Computed values

## Mo3Si (Pm-3n), W migration by the vacancy mechanism, on Mo's site, paired with a vacancy of Mo
RPBE on r2SCAN geometries results
remark: not checked against measurements
solute–vacancy binding energy (positive = attractive): 0.03 eV

## trinickel silicide (No. 221), vacancy-mediated migration of gold, occupying the Ni lattice site, associated with a missing Ni atom
optB86b-vdW on r2SCAN geometries results
remark: not checked against measurements
solute–vacancy binding energy (positive = attractive): 0.37 eV

## rhodium silicide (No. 62), vacancy-mediated migration of copper, substitutional on the Rh site, paired with a Rh vacancy, b < a < c setting
PBEsol on r2SCAN geometries results
remark: not checked against measurements
solute–vacancy binding energy (positive = attractive): 0.48 eV

## iridium monosilicide (No. 62), vacancy-mediated migration of antimony, substitutional on the Si site, paired with a Si vacancy, b < a < c setting
RPBE on r2SCAN geometries results
remark: not checked against measurements
solute–vacancy binding energy (positive = attractive): 0.45 eV

## ScAl (No. 221), vacancy-mediated migration of hafnium, occupying the Sc lattice site, associated with a missing Sc atom
RPBE on r2SCAN geometries results
remark: not checked against measurements
solute–vacancy binding energy (positive = attractive): 0.06 eV

## titanium monosilicide (No. 62), vacancy-mediated migration of lanthanum, Si-site substitution plus Si vacancy, b < c < a cell convention
r2SCAN results
remark: not checked against measurements; the host rearranges differently round the pair and the lone vacancy; in the lowest pair an atom of Ti has filled the Si vacancy and left its own site empty
solute–vacancy binding energy (positive = attractive): 2.26 eV

## IrAl (No. 221), vacancy-mediated migration of tantalum, occupying the Ir lattice site, associated with a missing Ir atom
RPBE on r2SCAN geometries results
remark: not checked against measurements
solute–vacancy binding energy (positive = attractive): 0.05 eV

## Nb2N (P-31m), Cr migration by the vacancy mechanism, on Nb's site, paired with a vacancy of Nb
optB86b-vdW on r2SCAN geometries results
remark: not checked against measurements
solute–vacancy binding energy (positive = attractive): 0.29 eV

## MoN (Pnma), Li migration by the vacancy mechanism, on Mo's site, paired with a vacancy of Mo, axes b < c < a
PBEsol on r2SCAN geometries results
remark: not checked against measurements; the perfect host can distort, which makes this less sure; a structure wasn't relaxed in its final electronic state
solute–vacancy binding energy (positive = attractive): -0.13 eV

## MoP (P-6m2), Rh migration by the vacancy mechanism, on Mo's site, paired with a vacancy of Mo
r2SCAN results
remark: not checked against measurements
solute–vacancy binding energy (positive = attractive): 0.26 eV

## ruthenium aluminide (No. 221), vacancy-mediated migration of chromium, occupying the Ru lattice site, associated with a missing Ru atom
PBEsol on r2SCAN geometries results
remark: not checked against measurements
solute–vacancy binding energy (positive = attractive): 0.05 eV

## niobium monocarbide (No. 225), vacancy-mediated migration of zinc, occupying the C lattice site, associated with a missing C atom
r2SCAN results
remark: not checked against measurements
solute–vacancy binding energy (positive = attractive): -0.06 eV

## OsAl (No. 221), vacancy-mediated migration of cadmium, occupying the Al lattice site, associated with a missing Al atom
optB86b-vdW on r2SCAN geometries results
remark: not checked against measurements; in the lowest pair an atom of Os has filled the Al vacancy and left its own site empty
solute–vacancy binding energy (positive = attractive): 0.71 eV

## RuTi (No. 221), vacancy-mediated migration of antimony, occupying the Ru lattice site, associated with a missing Ru atom
optB86b-vdW on r2SCAN geometries results
remark: not checked against measurements; a structure wasn't relaxed in its final electronic state
solute–vacancy binding energy (positive = attractive): 0.25 eV

## ruthenium monosilicide (No. 221), vacancy-mediated migration of gallium, occupying the Ru lattice site, associated with a missing Ru atom
optB86b-vdW on r2SCAN geometries results
remark: not checked against measurements; may not be converged with the cell's size
solute–vacancy binding energy (positive = attractive): 0.25 eV

## rhodium aluminide (No. 221), vacancy-mediated migration of vanadium, occupying the Al lattice site, associated with a missing Al atom
r2SCAN results
remark: not checked against measurements
solute–vacancy binding energy (positive = attractive): 0.00 eV

## iridium oxide (No. 136), vacancy-mediated migration of scandium, occupying the Ir lattice site, associated with a missing Ir atom
r2SCAN results
remark: not checked against measurements
solute–vacancy binding energy (positive = attractive): 0.02 eV

## niobium disilicide (No. 180), vacancy-mediated migration of palladium, occupying the Nb lattice site, associated with a missing Nb atom
RPBE on r2SCAN geometries results
remark: not checked against measurements
solute–vacancy binding energy (positive = attractive): 0.23 eV

## dimolybdenum carbide (No. 60), vacancy-mediated migration of iridium, on the Mo site, paired with a V_Mo, axes a < c < b
PBEsol on r2SCAN geometries results
remark: not checked against measurements
solute–vacancy binding energy (positive = attractive): 0.45 eV

## tantalum nitride (No. 189), vacancy-mediated migration of zirconium, occupying the Ta lattice site, associated with a missing Ta atom
r2SCAN results
remark: not checked against measurements; may not be converged with the cell's size
solute–vacancy binding energy (positive = attractive): -0.20 eV

## niobium diboride (No. 191), vacancy-mediated migration of bismuth, occupying the Nb lattice site, associated with a missing Nb atom
r2SCAN results
remark: not checked against measurements; the ideal crystal is unstable in this method
solute–vacancy binding energy (positive = attractive): 0.43 eV

## titanium disilicide (No. 63), vacancy-mediated migration of palladium, on the Si site, paired with a V_Si, axes a < c < b
RPBE on r2SCAN geometries results
remark: not checked against measurements
solute–vacancy binding energy (positive = attractive): -0.19 eV

## platinum dialuminide (No. 225), vacancy-mediated migration of sodium, occupying the Al lattice site, associated with a missing Al atom
r2SCAN results
remark: not checked against measurements
solute–vacancy binding energy (positive = attractive): 0.33 eV

## Ti2AlN (P63/mmc), Hf migration by the vacancy mechanism, on Al's site, paired with a vacancy of Al
RPBE on r2SCAN geometries results
remark: not checked against measurements
solute–vacancy binding energy (positive = attractive): 0.02 eV